DFT results

When decohesion at a (0001) layer of calcium atoms substituting for ruthenium in hexagonal Ru in P63/mmc, hexagonal (3.95 Ca per nm² or 1 per 4 primitive cells of the plane, neutral cell, cut between atomic planes 2.13 Å apart) is calculated with PBEsol on rescaled r²SCAN geometries (remark: the same calculation in r2SCAN missed its lab check), the change in relaxed work of separation per Ca atom (bulk-to-surface segregation energy, negative if embrittling) is -3.66 eV and the change in relaxed work of separation ΔW_sep/W_sep,0 relative to the pure crystal is -38.1 %.